Computed values

orthorhombic SrPdAuGa2 [Cmme, No. 67], neutral Pd antisite on the Ga site (4-fold site), 30-atom cell | DFT-r2SCAN | mean radial shift ⟨Δr⟩ of the defect's first neighbours (negative if inward): 0.124 Å | displacement d_max of the most displaced host atom: 0.203 Å
monoclinic Ta10CoIr [C2/m, No. 12] | TM (remark: doubtful: it includes the strain energy of another functional's geometry) | formation energy: -0.1 eV atom⁻¹